O'3-NaNiO$_{2}$ in C2/m
functional: r²SCAN
net moment: 0.2 μB/atom

BeFe2Si in P4/mmm
functional: r²SCAN
net moment: 0.3 μB/atom

NpIr$_{2}$Si$_{2}$ in P4/nmm, uniaxially strained by +2.25% along [001]
functional: GGA-PBEsol
remark: not the ground state
net moment: 0.7 μB/atom

half-Heusler HoNiBi
functional: HSE06
net moment: 1.2 μB/atom

Fe$_{7}$Ni$_{9}$ in I4/mmm
functional: r²SCAN
remark: not the ground state; doubtful
net moment: 0.4 μB/atom

NaLi$_{2}$CrF$_{6}$ in R$\bar{3}$, in the NaLi$_{2}$MoF$_{6}$ lattice
functional: HSE06
net moment: 0.3 μB/atom

ErNiAs in F$\bar{4}$3m
functional: GGA-PBEsol
net moment: 1.0 μB/atom

HfPd$_{2}$Co in P4/mmm
functional: GGA-PBEsol
net moment: 0.2 μB/atom